Simulation summary

formula & system & functional & remark & isotropic component of the ¹⁷⁷Hf hyperfine tensor [MHz] & ¹⁷⁷Hf anisotropic hyperfine parameter b (A∥ = a + 2b) [MHz] \\
\hline
monoclinic hafnium dioxide & $\mathrm{S_{O}}$-$\mathrm{V_{O}}$, charge +1, spin 1/2, on the O site with 3 Hf at a mean 2.08 Å and the O site with 3 Hf at a mean 2.08 Å, about C1 symmetry, nucleus: Hf with 6 O at 2.03 to 2.28 Å and 1 S at 2.50 Å, 5.95 Å from the atom with the most spin & r²SCAN on HSE06 geometries & hardly checked against measurements for such a metal; the orbital term is left out, and may be large; the isotropic part lacks core polarization & 46.2 & 2.60 \\